Simulation summary

At the LDA on r2SCAN+rVV10 geometries level, a polar o-phase (Pca21) HfO2 (101) film with 8 layers of metal ions and vacuum on both sides (c as the polar axis, 1 surface oxygen exchanged one-for-one for NH on each side per 36 Å² cell) (remark: not checked against measurements; includes the effect of the field from its faces' net charge; the bare film is only metastable; it may have no barrier to the lower form; only metastable) shows an energy per O-to-NH exchange on the clean film by reaction with NH3 and loss of H2O (products minus reactants) of 0.792 eV. At the r²SCAN level, polar orthorhombic (Pca21) ZrO2 with uncompensated vacancies on 1.56% of the O sites ((111) film at 0% biaxial strain, Zr32O63 cell, uniform polarization reversal through the tetragonal structure) (remark: not checked against measurements) shows a polarisation switching barrier of 39.9 meV per formula unit, a reaction energy of polarization switching, E_final − E_initial, without dopant rearrangement of 0.0 meV per formula unit and a half of the polarisation reversal 2P_s along the c-axis of 52.4 μC/cm2. At the B2GP-PLYP-D3(BJ)//ωB97X-D3(BJ) level, the gas-phase dissociative electron attachment e⁻ + CrO2(NMe2)2 → CrO(NMe2)2 + O⁻ (remark: not checked against measurements; the double hybrid and the other functionals disagree; spin-contaminated) shows an Eth (thermochemical, 0 K) of 5.40 eV. At the RPBE//rev-vdW-DF2 level, Si2H6* + Br* → SiH3SiH2* + HBr* at the Si-terminated (10-12) facet of NbSi2 with 6.5 Br per nm² already preadsorbed (A = 1.53 nm²) (remark: the surface itself rearranges; the layer rearranges into a higher form than its reference, and a lower one may exist; an adsorbed state may be short-lived; the barrier may be too high, as the path starts above the reactants' lowest state) shows an ETS − E(separately adsorbed products) of 2.25 eV. At the HSE level, Se on N's site in Ta3N5 (Cmcm) (on the 8f site with 3 Ta neighbours at a mean 2.01 Å, with the pure elements as reservoirs) (remark: not checked against measurements) shows a defect formation energy with EF halfway between the VBM and CBM of 1.59 eV, a most stable charge state with the Fermi level at midgap of 1 e, a ΔEf(q = +3) with the Fermi energy at the VBM of -1.67 eV and a ΔEf(q = +1) with the Fermi energy at the VBM of 0.46 eV. At the HSE06 on r2SCAN geometries level, an O atom (bonded to 2 In and 2 Zn; 3.68 Å from the defect) (the lower in coupling of 2 such) at interstitial H (charge -1; as a hydroxyl; nearest metals Zn at 2.5 Å, Zn at 2.8 Å, In at 2.8 Å, In at 2.8 Å and Zn at 2.8 Å) in non-crystalline In–Ga–Zn oxide with [In]:[Ga]:[Zn] = 5:1:3 (remark: such values missed their lab check; a learned potential made the glass; it may ionize in a larger cell; metals trap two of the electrons, and in HSE06 such forms are almost never as stable as charge +1; includes a lasting rearrangement of the glass; the sign means little, as η is near 1) shows a ¹⁷O quadrupole coupling constant (C_Q) of -2.85 MHz. At the HSE06 on r2SCAN geometries level, an In atom (bonded to 5 O; 3.07 Å from the defect) at an O vacancy with one H 2.6 Å away (charge -1; as H on metal; the missing O was bonded to 3 In; the metals nearest to the vacant site are In at 1.7 Å, In at 1.8 Å, In at 2.3 Å, In at 3.1 Å and Ga at 3.4 Å) in non-crystalline In–Ga–Zn oxide with [In]:[Ga]:[Zn] = 2:1:1 (remark: such values missed their lab check, which had only other elements; a learned potential made the glass; it may ionize in a larger cell; metals trap two of the electrons, and in HSE06 such forms are almost never as stable as charge +1) shows a quadrupole coupling constant C_Q of ¹¹⁵In of 89 MHz. At the r2SCAN+rVV10 level, the reaction C(CH3)3* → H* + CH2C(CH3)2(g) (β-hydride elimination; the group's β H atom goes to the Ga atom that bore the alkyl) at a threefold atom at the trench's edge and the dimer atom that it bears (Ga-C(CH3)3 and bare As) on otherwise clean GaAs(001)-β2(2×4) (2.55 nm² cell) shows a H–Ga distance for the bond formed in the reaction, in the product of 1.55 angstrom.